DFT results

| crystal | case | theory | remark | IS energy vs. isolated neutral passivated site + HCl(g) [eV] |
|---|---|---|---|---|
| undercoordinated C atom with three Si neighbours near the interface of 4H-SiC/SiO₂ on the polar faces of the 4H-SiC | 0.8 Å into the 4H-SiC from interface 2, the C face, (000-1), of 4H-SiC against SiO2, total charge 0, reaction: C-H + HCl → C-Cl + H2 | r2SCAN+rVV10 | one path at one site in one model; an end point may not be fully relaxed; the reactants have a lower arrangement; not checked against measurements | 0.14 |